DFT results

r2SCAN on r2SCAN+rVV10 geometries predicts that an M-phase (P21/c) HfO2 (-111) film with 5 layers of metal ions and vacuum on both sides (surface loading of 3 NH3 for every 44 Å² of each face) (remark: not checked against measurements; sensitive to the arrangement of H) has a magnitude of the difference between its faces' vacuum levels of 0.01 eV.